Relaxed structures from a DFT study of an N dangling bond (backed by two Si) near the interface of Si3N4 on the polar faces of Al0.25Ga0.75N

They can include metastable forms and reference structures, such as a clean host or a free molecule. Learned potentials proposed many of the starting structures, and made any amorphous part.

A reaction's end (Al20Ga55H22N146Si50, charge +1), relaxed in r2SCAN:
293
Lattice="11.4786 0 0 -0.4415 11.4701 0 -0.3003 -0.2072 23.7841" pbc="T T T"
H 7.28 10.28 0.023
N 10.204 1.198 0.477
N 0.049 6.628 0.54
N 9.177 4.405 0.685
N 7.005 1.97 0.754
N 3.842 2.709 0.847
N 0.759 3.52 0.845
N 6.095 5.021 0.781
N 2.134 8.895 0.841
N 10.572 9.677 0.82
N 4.31 11.079 0.781
N 1.645 0.414 0.936
N 3.111 5.801 0.934
N 8.312 7.368 0.921
N 5.253 8.038 0.915
N 7.478 10.416 1.003
Ga 8.75 2.497 1.262
Ga 10.149 7.856 1.34
Al 9.261 10.96 1.322
Ga 6.546 0.271 1.434
Al 0.415 1.675 1.363
Ga 5.703 3.173 1.412
Ga 10.96 4.87 1.41
Ga 1.802 7.045 1.379
Al 0.849 10.185 1.417
Ga 3.362 0.886 1.457
Ga 2.588 4.1 1.471
Ga 7.846 5.574 1.459
Al 4.764 6.27 1.466
Ga 3.908 9.325 1.502
Ga 6.995 8.626 1.556
N 9.236 10.935 3.234
N 0.367 1.751 3.274
N 8.796 2.511 3.255
N 10.973 4.842 3.316
N 10.112 7.839 3.294
N 0.87 10.075 3.324
N 6.537 0.205 3.372
N 3.498 0.951 3.392
N 5.675 3.313 3.358
N 2.586 4.054 3.41
N 7.833 5.544 3.374
N 4.83 6.324 3.378
N 1.745 7.108 3.372
N 3.906 9.318 3.423
N 6.956 8.61 3.458
Ga 1.691 0.441 3.935
Ga 10.107 1.237 3.949
Ga 7.007 2.008 3.95
Al 3.049 5.826 3.941
Ga 10.557 9.646 3.937
Ga 3.911 2.75 3.998
Ga 0.813 3.514 3.975
Ga 9.211 4.284 3.962
Al 6.096 5.053 3.982
Ga -0.023 6.607 3.999
Ga 8.342 7.341 3.987
Al 5.224 8.075 4.024
Al 2.145 8.854 4.002
Ga 7.465 10.431 3.978
Ga 4.353 11.139 4.043
N 1.703 0.458 5.9
N 10.107 1.225 5.898
N 6.997 1.955 5.911
N 3.906 2.748 5.936
N 0.784 3.541 5.926
N 9.262 4.297 5.906
N 6.115 5.039 5.864
N 3.007 5.841 5.859
N -0.021 6.556 5.946
N 8.345 7.357 5.918
N 5.2 8.126 5.899
N 2.173 8.85 5.902
N 10.546 9.649 5.885
N 7.432 10.454 5.925
N 4.379 11.127 5.99
Al 6.557 0.209 6.542
Ga 8.772 2.496 6.523
Ga 5.678 3.257 6.545
Ga 2.579 4.048 6.533
Al 10.992 4.799 6.53
Ga 7.883 5.554 6.505
Ga 4.784 6.317 6.527
Al 1.73 7.094 6.501
Ga 10.123 7.871 6.539
Ga 6.986 8.641 6.512
Al 3.902 9.363 6.532
Ga 9.221 10.914 6.55
Ga 3.463 0.961 6.572
Ga 0.394 1.735 6.568
Ga 0.841 10.142 6.558
N 6.547 0.213 8.443
N 11.002 4.788 8.425
N 7.837 5.551 8.439
N 1.736 7.094 8.388
N 3.932 9.327 8.421
N 3.433 0.999 8.533
N 0.428 1.698 8.537
N 8.768 2.5 8.462
N 5.642 3.281 8.5
N 2.621 4.004 8.492
N 4.838 6.313 8.483
N 10.117 7.909 8.479
N 6.956 8.623 8.454
N 0.857 10.19 8.53
N 9.223 10.913 8.499
Ga 9.21 4.31 9.036
Ga -0.028 6.601 9.033
Ga 8.326 7.358 9.021
Al 5.233 8.089 9.036
Ga 10.099 1.234 9.118
Ga 6.992 1.995 9.1
Al 3.909 2.754 9.111
Ga 0.852 3.515 9.14
Al 6.118 5.031 9.057
Ga 3.031 5.812 9.096
Ga 2.164 8.855 9.119
Ga 7.439 10.406 9.089
Ga 4.319 11.132 9.073
Al 1.729 0.452 9.178
Ga 10.57 9.691 9.194
N 8.354 7.381 10.93
N 5.222 8.086 10.923
N 3.913 2.763 11.011
N 9.204 4.312 10.959
N 6.139 5.001 10.95
N 2.976 5.84 11.044
N -0.007 6.642 10.955
N 4.273 11.049 11.014
N 1.701 0.455 11.107
N 10.08 1.295 11.062
N 7.05 1.978 11.072
N 0.829 3.494 11.141
N 2.19 8.805 11.087
N 7.442 10.41 11.052
N 10.57 9.754 11.214
Ga 10.977 4.866 11.529
Ga 6.476 0.165 11.593
Al 8.797 2.578 11.585
Ga 5.682 3.229 11.631
Ga 7.871 5.62 11.585
Ga 4.794 6.271 11.558
Ga 10.11 7.901 11.604
Ga 6.994 8.596 11.566
Al 3.938 9.266 11.609
Ga 3.491 0.969 11.718
Al 0.363 1.707 11.663
Al 1.681 7.069 11.678
Ga 2.614 4.056 11.785
Ga 9.142 11.024 11.756
Ga 0.953 10.117 11.868
H 0.237 1.512 13.243
H 3.762 1.135 13.302
N 6.103 0.006 13.428
N 8.949 2.946 13.393
N 10.802 5.202 13.458
N 8.082 5.773 13.503
N 5.015 6.11 13.459
N 10.004 7.82 13.501
N 6.989 8.286 13.457
N 1.407 7.149 13.552
N 4.066 8.693 13.563
N 5.588 3.145 13.734
N 2.964 4.27 13.664
N 9.029 0.001 13.81
N 1.583 9.831 13.822
H 6.561 3.397 13.947
H -0.006 4.535 13.871
Si 9.155 4.568 13.936
H 4.271 9.63 13.95
Si 8.406 7.416 14.005
Si 5.498 7.619 14.042
Si -0.202 6.842 14.114
Si 4.567 4.656 14.211
H 0.449 2.652 14.294
Si 2.391 8.344 14.315
Si 5.612 1.347 14.441
H 9.328 10.973 14.357
Si 6.966 11.185 14.487
Si 8.842 1.722 14.569
N 0.56 3.384 15.011
Si 2.18 3.897 15.12
Si 0.901 10.604 15.111
N 7.264 1.386 15.155
N 1.531 0.808 15.379
N 10.675 10.651 15.54
N 9.211 4.328 15.608
N 3.38 2.74 15.723
N 8.476 7.858 15.718
N 4.669 0.474 15.781
N 10.095 1.839 15.78
N 5.696 7.653 15.758
N 6.597 10.174 15.792
N -0.366 6.8 15.872
Si 10.622 3.46 16.026
N 4.721 4.839 15.951
N 2.81 8.045 16.012
Si -0.097 0.814 16.134
Si 3.029 1.175 16.14
H 9.067 5.134 16.2
N 1.956 5.251 16.251
Si 7.045 8.585 16.293
Si 9.825 7.597 16.743
Si 4.376 7.933 16.743
Si 4.547 3.355 16.843
N 1.291 10.03 16.759
Si 5.269 10.854 16.76
H 6.46 2.112 16.976
Si 3.448 5.398 17.048
Si 0.507 5.754 17.006
Si -0.359 10.207 17.158
N 4.25 9.575 17.392
N 11.078 4.206 17.474
Si 2.512 9.164 17.451
N 5.721 2.404 17.628
H 6.825 6.06 17.658
N 2.604 1.342 17.793
N 10.307 8.925 17.802
N -0.142 0.324 17.869
N 9.424 6.442 17.936
N 6.838 0.114 18.03
N 4.063 6.704 17.951
N 7.092 8.76 18.014
N 3.504 4.014 18.066
H 2.019 0.618 18.183
H 8.784 2.133 18.424
N 0.618 6.741 18.453
Si 7.948 6.011 18.607
Si 7.368 10.357 18.736
Si 2.688 2.727 18.784
Si 10.059 3.888 18.902
Si 5.851 1.237 18.968
N 9.628 2.207 18.99
N 8.342 4.442 19.177
Si 10.579 6.51 19.232
N 2.115 8.851 19.198
Si 10.361 0.689 19.277
N 8.97 10.678 19.375
Si 10.109 9.299 19.5
Si 6.508 8.118 19.572
Si 4.258 6.297 19.66
N 4.987 -0.077 19.827
N 1.349 3.029 19.847
Si 1.609 7.272 19.802
N 3.903 2.271 19.916
N 10.93 4.967 19.936
N 5.435 4.888 20.001
N 2.577 5.866 20.141
N 7.496 6.832 20.094
N 4.902 7.912 20.137
N 9.897 7.77 20.173
N 6.639 9.748 20.177
N 6.45 2.476 20.288
Si 7.102 4.2 20.304
N 2.147 0.327 20.371
Si 1.716 10.065 20.437
Si 1.13 4.654 20.475
N -0.027 9.893 20.457
Si 4.847 3.412 20.636
Si 3.778 0.728 20.662
Si 4.784 9.716 20.673
Si 1.127 1.597 20.917
N 10.985 0.945 20.998
H -0.389 10.701 20.979
H 6.815 1.987 21.108
Si 8.7 7.363 21.325
N 0.705 7.366 21.416
H 0.163 8.23 21.378
N 3.141 9.887 21.533
Si 7.259 10.083 21.775
N 8.354 0.295 22.05
N 7.342 4.324 22.043
N 0.783 4.828 22.186
N 9.549 6.022 22.216
N 8.194 8.73 22.173
N 4.097 0.953 22.329
N 4.491 3.653 22.276
N 5.532 10.143 22.268
Si 9.821 1.258 22.392
N 1.673 2.29 22.406
N 10.115 3.038 22.386
H 5.461 6.134 22.389
Si -0.155 6.24 22.511
H 7.654 0.701 22.691
Si 8.97 4.403 22.704
Si 5.757 4.757 22.83
Si 4.054 10.827 22.823
Si 3.41 2.399 22.924
Si 0.378 3.353 22.91
H 1.909 8.667 23.604
H 10.226 9.449 23.58
H 7.952 7.321 23.695
H 4.981 7.889 23.679

A reaction's end (Al20Ga55H22N146Si50, charge +1), relaxed in r2SCAN under constraints:
293
Lattice="11.4786 0 0 -0.4415 11.4701 0 -0.3003 -0.2072 23.7841" pbc="T T T"
H 7.292 10.312 0.033
N 10.206 1.204 0.506
N 0.042 6.632 0.537
N 9.175 4.405 0.683
N 7.002 1.97 0.772
N 3.841 2.712 0.841
N 6.095 5.021 0.772
N 2.129 8.898 0.836
N 10.565 9.682 0.818
N 4.306 11.079 0.777
N 1.642 0.421 0.949
N 0.763 3.526 0.852
N 8.307 7.368 0.92
N 5.248 8.04 0.908
N 3.104 5.804 0.951
N 7.473 10.417 1.019
Ga 8.748 2.498 1.262
Ga 10.14 7.859 1.334
Al 9.254 10.966 1.326
Ga 6.541 0.272 1.433
Ga 3.368 0.892 1.447
Al 0.411 1.685 1.372
Ga 5.701 3.179 1.402
Ga 10.953 4.873 1.405
Ga 7.841 5.573 1.45
Ga 1.788 7.052 1.376
Al 0.842 10.186 1.413
Ga 2.587 4.092 1.469
Al 4.773 6.27 1.452
Ga 6.991 8.626 1.55
Ga 3.906 9.328 1.496
N 9.233 10.935 3.239
N 0.366 1.754 3.28
N 8.794 2.513 3.259
N 10.969 4.844 3.314
N 10.108 7.841 3.291
N 0.866 10.077 3.321
N 6.532 0.205 3.374
N 3.495 0.952 3.387
N 5.67 3.316 3.355
N 2.583 4.057 3.409
N 7.829 5.545 3.369
N 4.826 6.325 3.369
N 1.741 7.109 3.368
N 3.902 9.318 3.418
N 6.952 8.609 3.455
Ga 1.69 0.443 3.93
Ga 10.103 1.239 3.948
Ga 7.003 2.01 3.941
Al 3.047 5.828 3.933
Ga 10.553 9.647 3.933
Ga 3.911 2.751 3.992
Ga 0.809 3.518 3.972
Ga 9.206 4.285 3.957
Al 6.092 5.053 3.975
Ga -0.029 6.607 3.993
Ga 8.338 7.34 3.979
Al 5.22 8.076 4.016
Al 2.142 8.855 3.996
Ga 7.46 10.431 3.973
Ga 4.349 11.14 4.037
N 1.699 0.458 5.897
N 10.103 1.226 5.897
N 6.993 1.955 5.907
N 3.901 2.748 5.931
N 0.781 3.542 5.923
N 9.258 4.297 5.904
N 6.111 5.04 5.859
N 3.003 5.842 5.853
N -0.025 6.556 5.942
N 8.341 7.357 5.913
N 5.196 8.126 5.893
N 2.168 8.849 5.896
N 10.542 9.649 5.882
N 7.427 10.453 5.922
N 4.374 11.126 5.986
Al 6.552 0.209 6.533
Ga 8.767 2.496 6.516
Ga 5.675 3.257 6.537
Ga 2.575 4.049 6.526
Al 10.988 4.8 6.524
Ga 7.878 5.555 6.498
Ga 4.78 6.317 6.519
Al 1.726 7.093 6.493
Ga 10.118 7.871 6.532
Ga 6.982 8.64 6.504
Al 3.898 9.362 6.524
Ga 9.216 10.913 6.543
Ga 3.459 0.961 6.565
Ga 0.39 1.735 6.561
Ga 0.837 10.142 6.551
N 6.542 0.212 8.436
N 10.997 4.787 8.419
N 7.832 5.55 8.433
N 1.732 7.092 8.382
N 6.951 8.622 8.447
N 3.927 9.326 8.413
N 3.428 0.999 8.528
N 0.424 1.698 8.531
N 8.763 2.499 8.457
N 5.636 3.281 8.495
N 2.617 4.003 8.487
N 4.833 6.312 8.478
N 10.112 7.907 8.473
N 0.853 10.189 8.524
N 9.218 10.912 8.493
Ga 9.205 4.309 9.027
Al 6.113 5.029 9.048
Ga -0.034 6.6 9.024
Ga 8.32 7.357 9.011
Al 5.228 8.088 9.026
Ga 10.094 1.232 9.109
Ga 6.987 1.993 9.089
Al 3.904 2.753 9.102
Ga 0.846 3.514 9.131
Ga 3.027 5.812 9.087
Ga 2.159 8.854 9.108
Ga 7.434 10.404 9.08
Ga 4.314 11.131 9.062
Al 1.724 0.451 9.168
Ga 10.564 9.69 9.184
N 6.134 4.999 10.944
N -0.013 6.639 10.948
N 8.348 7.378 10.921
N 5.216 8.083 10.915
N 3.908 2.762 11.006
N 9.199 4.31 10.95
N 2.972 5.838 11.04
N 7.437 10.408 11.042
N 4.267 11.046 11.005
N 1.694 0.453 11.097
N 10.076 1.293 11.055
N 7.044 1.975 11.063
N 0.825 3.494 11.136
N 2.185 8.801 11.077
N 10.563 9.752 11.205
Ga 10.97 4.864 11.522
Ga 4.792 6.271 11.548
Ga 6.471 0.161 11.582
Al 8.791 2.575 11.575
Ga 5.679 3.226 11.62
Ga 7.868 5.618 11.575
Ga 10.102 7.899 11.593
Ga 6.989 8.595 11.556
Al 3.932 9.265 11.598
Ga 3.483 0.963 11.708
Al 0.357 1.705 11.655
Al 1.673 7.067 11.667
Ga 9.137 11.022 11.749
Ga 2.611 4.054 11.768
Ga 0.947 10.113 11.852
H 0.238 1.513 13.234
H 3.746 1.129 13.29
N 6.096 -0.003 13.416
N 8.938 2.944 13.382
N 10.79 5.202 13.449
N 6.981 8.284 13.447
N 8.072 5.771 13.496
N 5.012 6.109 13.454
N 1.401 7.138 13.545
N 9.993 7.815 13.489
N 4.061 8.688 13.554
N 5.585 3.141 13.731
N 2.97 4.279 13.663
N 9.026 -0.007 13.795
N 1.58 9.82 13.802
H 6.562 3.387 13.936
H -0.021 4.534 13.865
Si 9.146 4.562 13.932
H 4.262 9.626 13.941
Si 8.396 7.416 14.001
Si 5.493 7.624 14.039
Si -0.214 6.839 14.108
Si 4.583 4.653 14.214
H 0.454 2.658 14.284
Si 2.387 8.337 14.303
H 9.327 10.966 14.342
Si 5.619 1.339 14.431
Si 6.964 11.177 14.475
Si 8.844 1.718 14.559
N 0.555 3.397 14.995
N 7.264 1.378 15.136
Si 2.165 3.914 15.124
Si 0.897 10.594 15.09
N 1.531 0.795 15.365
N 10.672 10.637 15.507
N 9.2 4.316 15.599
N 10.109 1.835 15.747
N 3.354 2.751 15.707
N 8.466 7.857 15.709
N 4.662 0.478 15.767
N 5.691 7.652 15.753
N 6.586 10.172 15.78
N 4.724 4.834 15.947
N -0.374 6.804 15.862
Si 10.616 3.457 16.023
N 2.809 8.036 16.002
Si -0.103 0.797 16.119
Si 3.021 1.176 16.128
H 9.038 5.109 16.205
N 1.965 5.265 16.251
Si 7.039 8.587 16.293
Si 9.806 7.584 16.742
Si 4.375 7.931 16.743
N 1.281 10.007 16.73
Si 4.54 3.346 16.828
Si 5.275 10.866 16.766
H 6.464 2.101 16.945
Si 0.499 5.762 17
Si 3.459 5.403 17.055
Si -0.372 10.184 17.128
N -0.387 4.234 17.445
N 4.234 9.581 17.369
Si 2.5 9.161 17.453
N 5.682 2.347 17.564
H 6.82 6.03 17.674
N -0.125 0.295 17.837
N 2.587 1.357 17.78
N 10.291 8.915 17.789
N 9.404 6.435 17.936
N 6.839 0.107 18.023
N 4.062 6.711 17.952
N 7.082 8.772 18.007
H 1.967 0.648 18.147
N 3.502 4.004 18.053
N 0.606 6.758 18.44
Si 7.936 5.982 18.634
Si 7.377 10.368 18.735
Si 2.659 2.734 18.791
N 9.818 2.227 18.902
Si 10.074 3.869 18.876
Si 5.91 1.26 18.985
Si 10.373 0.709 19.237
N 8.365 4.434 19.211
Si 10.567 6.515 19.223
N 2.103 8.857 19.187
N 8.981 10.687 19.358
Si 10.102 9.306 19.491
Si 6.505 8.13 19.567
Si 4.263 6.306 19.677
N 4.976 -0.051 19.808
N 1.319 3.041 19.845
Si 1.598 7.278 19.796
N 10.938 4.984 19.92
N 3.794 2.309 19.981
N 5.408 4.927 20.023
N 2.565 5.875 20.129
N 7.492 6.852 20.087
N 4.893 7.938 20.122
N 6.334 2.527 20.169
N 9.888 7.776 20.169
N 6.646 9.759 20.177
Si 7.098 4.087 20.283
N 2.129 0.329 20.362
Si 1.707 10.073 20.431
H 8.799 2.255 20.487
Si 1.122 4.664 20.474
N -0.036 9.889 20.454
Si 4.85 3.404 20.617
Si 3.763 0.742 20.655
Si 4.779 9.738 20.66
Si 1.109 1.6 20.921
H 8.192 2.06 20.925
N 10.976 0.921 21.029
H -0.404 10.7 20.976
Si 8.686 7.345 21.32
N 0.694 7.373 21.412
H 0.152 8.237 21.374
N 3.132 9.892 21.52
Si 7.249 10.048 21.792
N 7.34 4.315 22.031
N 8.394 0.196 22.138
N 0.78 4.834 22.188
N 9.548 6.013 22.208
N 8.17 8.69 22.19
N 4.073 0.945 22.33
N 4.497 3.655 22.275
N 5.521 10.135 22.264
Si 9.829 1.23 22.418
N 1.67 2.296 22.405
N 10.131 3.028 22.419
H 5.471 6.138 22.398
Si -0.165 6.241 22.505
H 7.628 0.697 22.611
Si 8.959 4.395 22.694
Si 5.767 4.75 22.809
Si 4.047 10.828 22.815
Si 3.421 2.41 22.909
Si 0.382 3.356 22.915
H 1.903 8.67 23.599
H 10.216 9.454 23.578
H 7.946 7.329 23.693
H 4.982 7.894 23.672

A reaction's end (Al20Ga55H22N146Si50, charge +1), relaxed in r2SCAN:
293
Lattice="11.4786 0 0 -0.4415 11.4701 0 -0.3003 -0.2072 23.7841" pbc="T T T"
H 7.268 10.317 0.019
N 10.204 1.197 0.478
N 0.048 6.628 0.537
N 9.177 4.408 0.684
N 6.995 1.981 0.772
N 3.842 2.711 0.837
N 0.753 3.52 0.841
N 6.082 5.025 0.767
N 2.13 8.899 0.838
N 10.567 9.679 0.818
N 4.31 11.084 0.773
N 1.642 0.415 0.939
N 3.104 5.804 0.935
N 8.305 7.369 0.915
N 5.247 8.043 0.909
N 7.472 10.423 1.002
Ga 8.743 2.499 1.25
Ga 10.143 7.856 1.331
Al 9.255 10.964 1.317
Ga 6.546 0.282 1.43
Ga 3.36 0.891 1.448
Al 0.412 1.676 1.361
Ga 5.696 3.185 1.407
Ga 10.956 4.872 1.405
Ga 7.834 5.572 1.446
Ga 1.797 7.049 1.377
Al 0.843 10.188 1.413
Ga 2.584 4.099 1.46
Al 4.761 6.272 1.455
Ga 6.99 8.632 1.544
Ga 3.905 9.331 1.495
N 9.231 10.938 3.231
N 0.362 1.755 3.272
N 8.793 2.516 3.252
N 10.968 4.846 3.313
N 10.106 7.843 3.288
N 0.864 10.078 3.322
N 6.531 0.209 3.372
N 3.494 0.955 3.386
N 5.666 3.321 3.358
N 2.58 4.057 3.404
N 7.826 5.548 3.365
N 4.825 6.33 3.372
N 1.739 7.113 3.37
N 6.951 8.614 3.449
N 3.9 9.324 3.418
Ga 1.686 0.445 3.925
Ga 10.101 1.242 3.943
Ga 7.001 2.015 3.938
Al 3.044 5.83 3.929
Ga 10.551 9.65 3.93
Ga 3.905 2.755 3.991
Ga 0.808 3.518 3.968
Ga 9.204 4.288 3.952
Al 6.089 5.059 3.975
Ga -0.03 6.611 3.992
Ga 8.335 7.344 3.975
Al 5.218 8.081 4.014
Al 2.14 8.858 3.996
Ga 7.459 10.435 3.97
Ga 4.348 11.145 4.036
N 1.696 0.463 5.896
N 10.1 1.231 5.894
N 6.991 1.961 5.905
N 3.898 2.753 5.931
N 0.777 3.546 5.922
N 9.255 4.303 5.9
N 6.109 5.046 5.859
N 3 5.847 5.852
N -0.028 6.561 5.941
N 8.339 7.363 5.91
N 5.193 8.133 5.892
N 2.166 8.856 5.898
N 10.54 9.654 5.881
N 7.425 10.458 5.92
N 4.372 11.132 5.987
Al 6.55 0.215 6.531
Ga 8.765 2.503 6.513
Ga 5.672 3.263 6.534
Ga 2.571 4.054 6.524
Al 10.985 4.805 6.521
Ga 7.876 5.561 6.496
Ga 4.776 6.324 6.517
Al 1.722 7.099 6.492
Ga 10.116 7.876 6.53
Ga 6.98 8.645 6.502
Al 3.895 9.368 6.524
Ga 9.215 10.919 6.541
Ga 3.456 0.967 6.564
Ga 0.388 1.74 6.56
Ga 0.834 10.148 6.551
N 6.539 0.219 8.436
N 10.993 4.795 8.418
N 7.83 5.559 8.432
N 1.727 7.101 8.382
N 6.948 8.629 8.446
N 3.924 9.334 8.415
N 3.425 1.007 8.53
N 0.421 1.704 8.534
N 8.761 2.507 8.455
N 5.633 3.289 8.492
N 2.613 4.011 8.485
N 4.829 6.321 8.476
N 10.108 7.915 8.473
N 0.85 10.199 8.528
N 9.216 10.92 8.493
Ga 9.201 4.317 9.027
Al 6.11 5.039 9.046
Ga -0.038 6.607 9.025
Ga 8.318 7.365 9.014
Al 5.226 8.095 9.027
Ga 10.09 1.24 9.108
Ga 6.983 2.003 9.086
Al 3.901 2.764 9.099
Ga 0.842 3.523 9.13
Ga 3.022 5.82 9.085
Ga 2.155 8.861 9.11
Ga 7.432 10.41 9.075
Ga 4.311 11.138 9.059
Al 1.722 0.46 9.173
Ga 10.562 9.697 9.185
N 6.13 5.011 10.941
N -0.018 6.648 10.95
N 8.345 7.389 10.926
N 5.214 8.095 10.916
N 3.905 2.774 11.005
N 9.192 4.319 10.953
N 2.966 5.848 11.034
N 7.436 10.414 11.039
N 4.264 11.054 11.007
N 1.7 0.466 11.115
N 10.07 1.302 11.056
N 7.038 1.984 11.06
N 0.817 3.503 11.132
N 2.179 8.811 11.081
N 10.562 9.762 11.209
Ga 10.964 4.873 11.521
Ga 4.783 6.281 11.545
Ga 6.473 0.169 11.571
Al 8.783 2.585 11.574
Ga 5.677 3.243 11.621
Ga 7.861 5.629 11.578
Ga 10.1 7.908 11.601
Ga 6.986 8.604 11.561
Al 3.927 9.271 11.6
Ga 3.496 0.981 11.692
Al 0.351 1.718 11.657
Al 1.669 7.074 11.671
Ga 9.134 11.03 11.742
Ga 2.599 4.068 11.772
Ga 0.944 10.121 11.863
H 0.214 1.528 13.234
H 3.872 1.18 13.305
N 6.097 -0.002 13.403
N 8.914 2.954 13.385
N 5.002 6.122 13.447
N 10.781 5.204 13.451
N 8.065 5.786 13.5
N 1.39 7.148 13.546
N 9.992 7.827 13.499
N 6.977 8.303 13.459
N 2.944 4.281 13.649
N 4.051 8.697 13.557
N 5.574 3.158 13.716
N 9.002 0.006 13.805
N 1.569 9.832 13.817
H 6.544 3.401 13.947
H -0.029 4.536 13.866
Si 9.133 4.575 13.931
H 4.248 9.636 13.941
Si 8.393 7.427 14.005
Si 5.486 7.628 14.035
Si -0.219 6.841 14.111
Si 4.547 4.668 14.194
H 0.425 2.658 14.278
Si 2.375 8.342 14.308
Si 5.537 1.338 14.38
H 9.304 10.984 14.352
Si 6.94 11.19 14.474
Si 8.809 1.729 14.558
N 0.537 3.384 15.001
Si 2.159 3.902 15.105
Si 0.877 10.599 15.104
N 7.224 1.379 15.159
N 1.5 0.806 15.355
N 10.652 10.65 15.538
N 9.189 4.328 15.601
N 4.609 0.441 15.734
N 3.358 2.735 15.691
N 8.464 7.872 15.72
N 10.067 1.836 15.761
N 5.682 7.665 15.754
N 6.565 10.195 15.803
N 4.694 4.847 15.929
N -0.385 6.788 15.868
Si 10.595 3.455 16.018
N 2.794 8.042 16.007
Si -0.12 0.817 16.115
Si 2.989 1.179 16.121
H 9.035 5.123 16.206
N 1.942 5.246 16.245
Si 7.03 8.592 16.293
Si 9.813 7.59 16.749
Si 4.358 7.91 16.743
Si 5.161 10.814 16.69
Si 4.528 3.355 16.804
N 1.274 10.033 16.751
H 6.432 2.144 16.889
Si 3.432 5.392 17.05
Si 0.494 5.744 17.003
Si -0.375 10.217 17.156
H 7.471 0.688 17.36
Si 2.478 9.145 17.447
N 4.225 9.562 17.39
N 5.688 2.379 17.549
N 11.069 4.184 17.467
H 6.829 6.045 17.692
N 2.582 1.339 17.771
N 10.303 8.925 17.797
N -0.147 0.346 17.855
N 9.416 6.436 17.943
N 6.884 0.178 18.034
N 3.502 4 18.045
N 4.049 6.697 17.953
N 7.078 8.778 18.01
H 2.003 0.616 18.17
N 0.617 6.746 18.436
Si 7.948 5.998 18.648
Si 2.718 2.707 18.777
Si 7.412 10.327 18.766
Si 10.062 3.881 18.897
Si 5.777 1.392 19.047
N 9.631 2.203 19.005
N 8.377 4.45 19.231
Si 10.587 6.496 19.231
N 2.108 8.844 19.188
Si 10.386 0.691 19.285
H 8.697 2.198 19.411
N 9 10.675 19.363
Si 10.133 9.284 19.502
Si 6.508 8.12 19.579
Si 4.272 6.282 19.676
N 5.013 -0.102 19.778
N 4.003 2.208 19.832
Si 1.608 7.263 19.796
N 1.417 3.019 19.872
N 10.967 4.957 19.921
N 5.426 4.917 20.02
N 2.576 5.862 20.132
N 7.509 6.864 20.102
N 4.899 7.929 20.122
N 6.456 2.517 20.242
N 9.917 7.761 20.174
N 6.656 9.756 20.178
N 2.16 0.325 20.349
Si 7.112 4.111 20.318
Si 1.724 10.064 20.426
Si 1.16 4.65 20.478
N -0.015 9.892 20.453
Si 3.803 0.682 20.644
Si 4.922 3.375 20.615
Si 4.795 9.726 20.661
Si 1.147 1.585 20.93
N 11.009 0.92 21.018
H -0.38 10.7 20.978
Si 8.712 7.37 21.329
N 0.72 7.364 21.417
H 0.177 8.226 21.383
N 3.153 9.904 21.512
Si 7.277 10.098 21.785
N 8.379 0.289 22.007
N 7.337 4.362 22.053
N 4.478 3.647 22.246
N 0.791 4.821 22.186
N 9.56 6.023 22.211
N 8.222 8.75 22.169
N 4.093 0.95 22.31
N 5.541 10.147 22.258
H 7.577 0.832 22.353
Si 9.821 1.252 22.4
N 1.674 2.279 22.417
N 10.108 3.034 22.378
H 5.422 6.142 22.395
Si -0.148 6.234 22.508
Si 8.958 4.408 22.701
Si 5.742 4.761 22.806
Si 4.066 10.836 22.818
Si 3.421 2.403 22.91
Si 0.374 3.347 22.905
H 1.901 8.668 23.601
H 10.217 9.451 23.578
H 7.946 7.317 23.688
H 4.975 7.889 23.672
